Calculated properties

Formula  Symmetry  System  Functional  Remark  log₁₀ c$_{eq}$ (dissolved Cl atoms per host atom, T = 100 °C)  log₁₀ c$_{eq}$ (dissolved Cl atoms per host atom, T = 400 °C)  log₁₀ c$_{eq}$ (dissolved Cl atoms per host atom, T = 800 °C)
nickel  Fm$\bar{3}$m, No. 225  Cl$_\text{i}$ center, ferromagnetic, under 1 bar each of HCl and H2, if no compound forms  RPBE  not checked against measurements  -81.2  -47.4  -31.7
tantalum nitride  P$\bar{6}$2m, No. 189  Cl$_\text{i}$ center, Cl takes a site of N and pushes that atom out, under 1 bar each of HCl and H2, if no compound forms  PBEsol on rescaled r²SCAN geometries  not checked against measurements; the small cell strains the interstitial, raising its energy  -104.5  -60.3  -39.6
AuAl2  Fm-3m  interstitial Cl, under 1 bar of Cl2, if no compound forms  r²SCAN+rVV10 on rescaled r²SCAN geometries  not checked against measurements  -32.2  -19.3  -13.2
RuSi  Pm-3m  interstitial Cl, under 1 bar each of HCl and H2, if no compound forms  RPBE on rescaled r²SCAN geometries  not checked against measurements; the small cell strains the interstitial, raising its energy  -133.4  -76.2  -49.6
molybdenum  Im$\bar{3}$m, No. 229  Cl$_\text{i}$ center, under 1 bar each of HCl and H2, if no compound forms  r2SCAN  not checked against measurements  -101.6  -58.4  -38.3
ditantalum nitride  P$\bar{3}$1m, No. 162  Cl$_\text{i}$ center, Cl takes a site of N and pushes that atom out, under 1 bar each of HCl and H2, if no compound forms  r2SCAN  not checked against measurements; the lowest interstitial has a host atom off its site, which may take a high barrier to reach  -91.1  -53.0  -35.3
rhodium aluminide  Pm$\bar{3}$m, No. 221  Cl$_\text{i}$ center, under 1 bar each of HCl and H2, if no compound forms  RPBE on rescaled r²SCAN geometries  not checked against measurements; the small cell strains the interstitial, raising its energy  -109.4  -62.7  -41.0
titanium disilicide  Fddd, No. 70  Cl$_\text{i}$ center, Cl takes a site of Si and pushes that atom out, under 1 bar each of HCl and H2, if no compound forms  r2SCAN  not checked against measurements  -64.0  -37.7  -25.4